compound & system & functional & remark & activation barrier relative to the adsorbed state [eV] \\
\hline
hydroxylated monoclinic HfO$_{2}$(-111) with 2.3×10¹⁴ cm⁻² terminal and 2.3×10¹⁴ cm⁻² bridging OH groups & reaction O-Hf(C5H5)(NMe2)2* + O3 → O-Hf(C5H5)(NMe2)(NMeCH2-OOOH)* (oxidant's insertion; following O-H* + HfCp(NMe2)3 → O-Hf(C5H5)(NMe2)2* + HNMe2; the grafted Hf is bonded to two O of the surface), 1.31 nm² simulation cell & r²SCAN+rVV10 & not checked against measurements; a barrierless path may exist; a higher saddle may lie on the way; an electron probably moves on adsorption; one determinant describes ozone poorly; the surface has already gained unpaired spins & 1.30 \\